Crystal; Symmetry; Functional; Result
TcBi3Ag20OF31; Cm; r²SCAN; "ρ_calc 7.04 g/cc; E_hull (compound itself excluded from the hull) 35 meV/atom; cohesive energy 3.32 eV per atom"
PdSb32O47; P1; r2SCANh; "ρ_calc 5.70 g/cc; E_hull (compound itself excluded from the hull) 35 meV/atom"
ScNb3S6; P6322; r²SCAN; "ρ_calc 4.52 g/cc; E_hull (compound itself excluded from the hull) -50 meV/atom; cohesive energy 5.71 eV per atom"
ZnSmAsO; R-3m; r²SCAN; "ρ_calc 7.01 g/cc; E_hull (compound itself excluded from the hull) 10 meV/atom"